Calculated properties

When Hf substituting for Sc in MgScNiCu (space group F-43m) (1 in 8) is calculated with SG4, the DOS near E_F (about ±0.4 eV) is 0.660 states/eV per atom.
When a neutral missing aluminum atom (site 2 of 2) in monoclinic Ti₈Al₄C₃N (space group #10) (32-atom simulation cell) is calculated with r2SCAN, the DOS near E_F (about ±0.4 eV) is 0.491 states/eV per atom.
When a substitutional bismuth impurity at the manganese site (next to 6 Te and 1 Ti) in rhombohedral Mn₂TiCrTe₆ (space group #146) (1 out of 8) is calculated with PBEsol, the DOS near E_F (about ±0.4 eV) is 0.652 states/eV per atom, the spin polarization near the Fermi level is 4.07 %, the total spin moment m_s of the cell is 6.842 μ_B and the largest atomic spin magnetic moment is 3.521 μ_B.
When a substitutional cadmium impurity at the gallium site in tetragonal Mg₂Rh₅GaB₂ (space group #127) (1 out of 4) is calculated with LDA (VWN), the DOS near E_F (about ±0.4 eV) is 0.314 states/eV per atom.
When Ca3Pd8Au (space group Cm) is calculated with r2SCAN, the DOS near E_F (about ±0.4 eV) is 0.536 states/eV per atom.
When a substitutional titanium impurity at the scandium site (13-fold site) in rhombohedral Sc₃Ge₂ (space group #148) (1 out of 18) is calculated with PBEsol, the DOS near E_F (about ±0.4 eV) is 0.814 states/eV per atom.
We ran v2-sregTM on tetragonal Mg₄LaIr₂ (space group #136) and found that its DOS near E_F (about ±0.4 eV) is 0.412 states/eV per atom.
We ran r2SCAN on a substitutional copper impurity at the nickel site (next to 6 Ni, 3 Pd and 3 Pt) in rhombohedral PtPd₂Ni₄ (space group #160) (doped with 25% copper) and found that its DOS near E_F (about ±0.4 eV) is 0.810 states/eV per atom, its spin polarization near the Fermi level is -57.27 %, its total spin moment m_s of the cell is 3.053 μ_B and its largest atomic spin magnetic moment is 0.998 μ_B.
When a substitutional aluminum impurity at the platinum site in L1₂-ordered Pt₃Ag (1 out of 24) is calculated with r2SCAN, the DOS near E_F (about ±0.4 eV) is 0.770 states/eV per atom.
We ran r2SCAN+rVV10 on a substitutional bismuth impurity at the platinum site (site 1 of 2) in trigonal VPt₃S₈ (space group #164) (1 out of 9) and found that its DOS near E_F (about ±0.4 eV) is 0.300 states/eV per atom, its spin polarization near the Fermi level is 62.04 % and its largest atomic spin magnetic moment is 1.394 μ_B.
We ran r2SCAN on a substitutional lead impurity at the chromium site in C15 TaCr₂ (1 out of 16) and found that its DOS near E_F (about ±0.4 eV) is 0.834 states/eV per atom.
When a neutral missing titanium atom (site 1 of 2) in hexagonal Ti₄C₂AsSe (space group #187) (32-atom simulation cell) is calculated with r2SCAN, the DOS near E_F (about ±0.4 eV) is 0.454 states/eV per atom.